First-principles data

Within r2SCAN+rVV10, ZrCl3 (zirconium trichloride) in R-3c, #167 is found to have a heat of formation of -2.00 eV per atom. As measured, ZrCl3 (phase not stated) has a formation enthalpy of -170.7 kcal/mol (298 K).
Within PBE, K2TeO3 (potassium tellurite) in P6_3, #173 is found to have a heat of formation of -1.48 eV per atom.
Within r2SCAN, YMgPd2 in Fm-3m, #225 is found to have a heat of formation of -0.79 eV per atom.
Ba9P4Br6 in C2/m, #12 was studied in r2SCAN, where its heat of formation equals -1.93 eV per atom.
Within r2SCAN+rVV10, CsSrScBr6 in I-4, #82 is found to have a heat of formation of -2.08 eV per atom.
Pd2BeAl in Fm-3m, #225 was studied in r2SCAN, where its heat of formation equals -0.70 eV per atom.
Within r2SCAN+rVV10, Hg3Mn2Se5 in I-4m2 is found to have a heat of formation of -0.49 eV per atom.
Within r2SCAN+D4, GaGe2As3 in R3m is found to have a heat of formation of -0.10 eV per atom.
CsBr2F in P2_1/m, #11 was studied in r2SCAN+rVV10, where its heat of formation equals -1.49 eV per atom.
SrCdO2 in R-3m, #166 was studied in HSE06, where its heat of formation equals -1.88 eV per atom.
Re3NiB in P6_3/mmc, #194 was studied in r2SCAN, where its heat of formation equals 0.11 eV per atom.
V2ReBr8 in P2 was studied in r2SCAN+U, where its heat of formation equals -0.83 eV per atom.